otherwise chlorine-terminated Ge(001) 2x1 surface, reaction Si3H8(g) → Si2H5* + SiH3* (dissociative adsorption) at the two atoms of one dimer (bare Ge and bare Ge), 2.56 nm² cell
functional: rev-vdW-DF2//r2SCAN+rVV10
remark: r2SCAN+rVV10 missed its lab check on barriers; one fragment hasn't reached its own site; other bonds change too
reverse barrier height Eb,rev: 0.10 eV